With HSE06+D3, we obtain for ordered InTe0.5S2.5 (P-1) a volume of 23 Å³ per atom.
Calculations on WCrCoCaSe6 (P1) with r²SCAN yield a volume of 22 Å³ per atom.
Calculations on IrOsNb (I4_1/amd) with r²SCAN yield a volume of 15 Å³ per atom.
Calculations on Cu3Ge2Sb5 (P4/mmm) with r2SCAN+rVV10 yield a volume of 23 Å³ per atom.